Simulation summary

r²SCAN+rVV10 with HSE06 band edges run on Na(110)/Ge(100) Schottky contact, lattice match 3 (remark: this method failed a lab check: a barrier's change between two metals on one substrate) finished: n-type SBH = 0.639 eV, p-type SBH = 0.0316 eV
r²SCAN+rVV10 with HSE06 band edges run on TiIr₃(100)/SrTiO₃(100) Schottky contact (remark: this method failed a lab check: a barrier's change between two metals on one substrate) finished: n-type SBH = 0.430 eV, p-type SBH = 2.91 eV
r²SCAN+rVV10 with HSE06 band edges run on ScB₂(0001)/4H SiC(0001)A Schottky contact, lattice match 2 (remark: this method failed a lab check: a barrier's change between two metals on one substrate) finished: n-type SBH = 1.69 eV, p-type SBH = 1.45 eV
r²SCAN+rVV10 with HSE06 band edges run on 1L HfSe₂ on a RuO₂(110) electrode (remark: this method failed a lab check: a barrier's change between two contacts, against spectra) finished: n-type SBH = 0.743 eV, p-type SBH = 0.393 eV
r²SCAN+rVV10 with HSE06 band edges run on 1L GaS on a Ca₂N electrode (remark: this method failed a lab check: a barrier's change between two contacts, against spectra) finished: n-type SBH = 0.292 eV, p-type SBH = 2.98 eV
r²SCAN+rVV10 with HSE06 band edges run on Ag₂F(101̄0)/SnF₄(001) Schottky contact (remark: this method failed a lab check: a barrier's change between two metals on one substrate) finished: n-type SBH = -0.0118 eV, p-type SBH = 5.56 eV
r²SCAN+rVV10 with HSE06 band edges run on SrRuO₃(100)/LaGaO₃(100) Schottky contact (remark: this method failed a lab check: a barrier's change between two metals on one substrate) finished: n-type SBH = 2.75 eV, p-type SBH = 2.76 eV
r²SCAN with HSE06 band edges run on V₅Si₃/SiGe(110) interface finished: n-type SBH = 0.646 eV, p-type SBH = 0.388 eV
r²SCAN+rVV10 with HSE06 band edges run on P-6m2 TaN(10-10) on F-43m ZnTe(110) (remark: this method failed a lab check: a barrier's change between two metals on one substrate) finished: n-type SBH = 1.70 eV, p-type SBH = 0.334 eV
r²SCAN with HSE06 band edges run on Bi on SiGe(001) finished: n-type SBH = 0.571 eV, p-type SBH = 0.463 eV
r²SCAN+rVV10 with HSE06 band edges run on FeCo(110)/LaGaO₃(100) Schottky contact (remark: this method failed a lab check: a barrier's change between two metals on one substrate) finished: n-type SBH = 1.79 eV, p-type SBH = 3.71 eV
r²SCAN+rVV10 with HSE06 band edges run on TaSi₂(101̄0)/HgF₂(110) Schottky contact (remark: this method failed a lab check: a barrier's change between two metals on one substrate) finished: n-type SBH = -0.176 eV, p-type SBH = 2.66 eV
r²SCAN+rVV10 with HSE06 band edges run on TiSi₂(010) [Cmcm]/Na₂Te(111) Schottky contact (remark: this method failed a lab check: a barrier's change between two metals on one substrate) finished: n-type SBH = 0.650 eV, p-type SBH = 2.07 eV
r²SCAN+rVV10 with HSE06 band edges run on 1L GaSe on a Sc(0001) electrode (remark: the sheet didn't stay whole; this method failed a lab check: a barrier's change between two contacts, against spectra) finished: n-type SBH = 1.55 eV, p-type SBH = 1.44 eV
r²SCAN+rVV10 with HSE06 band edges run on Pm(0001)/AlN(101̄0) Schottky contact (remark: this method failed a lab check: a barrier's change between two metals on one substrate; 4f levels left out) finished: n-type SBH = 2.37 eV, p-type SBH = 3.27 eV
r²SCAN+rVV10 with HSE06 band edges run on Fm-3m ScS(100) on Fm-3m Li3Sb(100) (remark: this method failed a lab check: a barrier's change between two metals on one substrate) finished: n-type SBH = 0.713 eV, p-type SBH = 0.315 eV